Formula & Space group & Case & Method & Energy relative to the unstrained cell [meV/atom] & Mean in-plane stress, positive in tension [GPa] \\
\hline
HfZrTi2W8 & P3m1 & -2.4% biaxial strain in the (0001) plane & PET-MAD-S 1.6 (machine-learned potential) & 23.24 & -9.165 \\